Computed values

[r²SCAN] non-crystalline In-Zn oxide of metal composition In:Zn = 1:2, O atom (bonded to 2 In and 2 Zn; 3.65 Å from the defect) at an O vacancy holding one H (charge +1; as H on metal; the missing O was bonded to 4 Zn; nearest metals Zn at 1.9 Å, Zn at 1.9 Å, Zn at 2.4 Å, Zn at 3.1 Å and Zn at 3.2 Å) (remark: such values missed their lab check; a learned potential made the glass; the sign means little, as η is near 1): quadrupole coupling C_Q of ¹⁷O = 2.09 MHz, field-gradient asymmetry η = 0.96
[LAK on r2SCAN geometries] amorphous phase of In-Ga-Zn-O with 3:2:1 cation stoichiometry, O atom (bonded to 1 In, 1 Ga and 1 Zn; to 1 In, 1 Ga and 2 Zn without the defect; 1.85 Å from the defect) at interstitial H (charge +1; as a hydroxyl; nearest metals Zn at 2.4 Å, In at 2.6 Å, Zn at 2.8 Å, Ga at 3.2 Å and Ga at 3.4 Å) (remark: such values missed their lab check; a learned potential made the glass): quadrupole coupling C_Q of ¹⁷O = 3.82 MHz
[LAK on r2SCAN geometries] non-crystalline Ga-Zn oxide of metal composition Ga:Zn = 1:1, O atom (neighbours Zn at 1.93 Å (which has 4 O), Ga at 1.94 Å (4 O), Ga at 1.96 Å (5 O); 3.5 Å from the defect) at interstitial H (charge -1; as H on metal; nearest metals Ga at 1.5 Å, Zn at 2.1 Å, Ga at 2.7 Å, Zn at 2.9 Å and Ga at 3.1 Å) (remark: such values missed their lab check; a learned potential made the glass; usually not the lowest form at this charge): quadrupole coupling C_Q of ¹⁷O = -3.80 MHz, field-gradient asymmetry η = 0.68
[HSE06 on r2SCAN geometries] amorphous phase of In-Ga-Zn-O with 2:3:1 cation stoichiometry, O atom (of a hydroxyl; neighbours In at 2.09 Å (which has 6 O), Ga at 2.15 Å (5 O), In at 2.29 Å (6 O); H at 0.978 Å; 0.98 Å from the defect) at interstitial H (charge +1; as a hydroxyl; nearest metals Ga at 2.5 Å, In at 2.6 Å, Ga at 2.7 Å, In at 2.9 Å and Ga at 2.9 Å) (remark: such values missed their lab check; a learned potential made the glass): quadrupole coupling C_Q of ¹⁷O = -6.16 MHz, field-gradient asymmetry η = 0.33
[HSE06 on r2SCAN geometries] amorphous phase of In-Ga-Zn-O with 1:1:4 cation stoichiometry, O atom (bonded to 1 In, 2 Ga and 1 Zn; 2.83 Å from the defect) at an O vacancy holding one H (charge -1; as H on metal; the missing O was bonded to 1 In and 2 Zn; nearest metals Zn at 1.6 Å, Zn at 1.8 Å, In at 1.8 Å, Zn at 2.8 Å and In at 2.9 Å) (remark: such values missed their lab check; a learned potential made the glass; metals trap two of the electrons, and in HSE06 such forms are almost never as stable as charge +1): quadrupole coupling C_Q of ¹⁷O = 3.48 MHz
[HSE06 on r2SCAN geometries] non-crystalline In-Zn oxide of metal composition In:Zn = 1:3, O atom (bonded to 3 In and 1 Zn at 1.95 to 2.32 Å), defect-free, quenched sample 7 (remark: such values missed their lab check; a learned potential made the glass): quadrupole coupling C_Q of ¹⁷O = 2.24 MHz
[LAK on r2SCAN geometries] amorphous phase of In-Ga-Zn-O with 3:1:1 cation stoichiometry, O atom (bonded to 1 In, 1 Ga and 1 Zn; 2.90 Å from the defect) at interstitial H (charge -1; as a hydroxyl; nearest metals Zn at 2.6 Å, In at 2.9 Å, In at 2.9 Å, Ga at 3.0 Å and In at 3.1 Å) (remark: such values missed their lab check; a learned potential made the glass; it may ionize in a larger cell; metals trap two of the electrons, and in HSE06 such forms are almost never as stable as charge +1): quadrupole coupling C_Q of ¹⁷O = 2.87 MHz
[HSE06 on r2SCAN geometries] non-crystalline In-Ga oxide of metal composition In:Ga = 2:1, O atom (bonded to 2 In and 2 Ga at 2.04 to 2.19 Å), defect-free, quenched sample 6 (remark: such values missed their lab check; a learned potential made the glass): quadrupole coupling C_Q of ¹⁷O = 1.67 MHz